DFT results

When an adatom of Zn on free-standing monolayer 2H-WS2 is calculated with rev-vdW-DF2 (remark: not checked against measurements), the E_form of the neutral defect relative to bulk hcp Zn is 0.95 eV.

When coplanar Te_Se–V_Se defect pair in 2D 2H-WSe₂ (free-standing monolayer) is calculated with r2SCAN+rVV10 (remark: a lower bound, as the guest's own compounds aren't counted; not checked against measurements), the formation energy of the neutral defect (W-rich, Te from solid Te) is 2.12 eV and the formation energy of the neutral defect (Se-rich, Te from solid Te) is 3.74 eV.

We ran HSE06 on the W_Hf + V_S complex in suspended monolayer 1T-HfS₂ (remark: depends on the cell's size; not checked against measurements) and found that its formation energy when neutral (from bcc W, hcp Hf and α-S) is 7.49 eV.

We ran r2SCAN+rVV10 on Pb on Sn's site in free-standing monolayer 1T-SnSe2 (remark: not checked against measurements) and found that its neutral formation energy from fcc Pb and α-Sn is 1.08 eV.

When substitutional Ag on the Mo site in freestanding 2H-MoSe₂ monolayer is calculated with r2SCAN+rVV10 (remark: a lower bound, as the guest's own compounds aren't counted; not checked against measurements), the formation energy in charge state 0, Mo-rich conditions, with Ag in equilibrium with fcc Ag is 5.60 eV and the formation energy in charge state 0, Se-rich conditions, with Ag in equilibrium with fcc Ag is 3.55 eV.

When a single Ni adatom on a suspended Sb monolayer with the buckled hexagonal structure is calculated with rev-vdW-DF2 (remark: not checked against measurements), the formation energy for charge state q = 0, with μ_Ni from face-centered cubic Ni is 0.79 eV.

We ran r2SCAN+rVV10 on Ti_Mo in free-standing monolayer 2H-MoS₂ under 2% biaxial compressive strain (remark: not checked against measurements) and found that its E^f[D^0] with hcp Ti and bcc Mo as reservoirs is 0.05 eV.